Calculations on C<sub>20</sub>H<sub>24</sub>CuN<sub>2</sub>O<sub>4</sub> (space group P-1) with r2SCAN+rVV10 yield an electron effective mass for density of states calculations of 10 m_0, a conduction-band effective DOS at 300 K of 8e+20 cm^-3, an energy distance to the next-lowest conduction band with the same spin orientation of 0.43 eV, an opposite-spin CB edge relative to the overall CB minimum of 0.42 eV, an effective mass (holes) of 5.9 m_0 and a m<sub>h</sub>* (DOS) of 7.1 m_0.
With r2SCAN+rVV10, we obtain for GaTeI (space group Pmn2<sub>1</sub>) a m<sub>h</sub>* (DOS) of 1.6 m_0, an effective density of states in the valence band at 300 K of 4.9e+19 cm^-3 and a VB1–VB2 splitting of 0.14 eV.